crystal	symmetry	system	functional	result
B11Cs3H2Si	Cmcm	-	r²SCAN+rVV10	weighted surface energy γ̄ (Wulff shape) 0.34 J m⁻²; proportion of the equilibrium particle surface occupied by the dominant facet type 81 %; Wulff shape flatness 8.51; equilibrium crystal shape (ECS) elongation 1.12; ECS sphericity 0.47
CsO4Os	Pbcn	-	r²SCAN+rVV10	largest local moment 0.29 Bohr magnetons; saturation magnetization 0.00 T; lowest energy among non-FM spin configurations, referenced to FM -4 meV per magnetic atom
Al2GeMg2Te3	P21	carriers: holes	hybrid DFT (HSE06)	HSE06 hole effective mass along the lightest direction 0.28 m0; HSE06-calculated hole mass m_h along the highest-mass direction 8.08 m0; assured HSE06 hole DOS effective mass 1.16 m0; hole Fermi surface complexity factor (HSE06) 3.1; assured hole Fermi surface complexity factor (HSE06) 2.4; smallest HSE06 direct gap between the top two valence bands near the band edge 0.21 eV
PdRhTe4	P21/c	-	r²SCAN+rVV10	V/N 23.5 Å³/atom
CdMn2Te4Zn	I-42m	-	r²SCAN+rVV10	V/N 31.0 Å³/atom
Cu2HgS4Si (1 1 0)	Pmn21	-	DFT (r2SCAN)	surface energy γ 0.26 J m⁻²
Al2CsHf2N10Sc5	P-3m1	-	hybrid DFT (HSE06)	calculated band gap 0.87 eV
Be3N4W	P-43m	-	r²SCAN+rVV10	net magnetic moment μ 0.00 μB/atom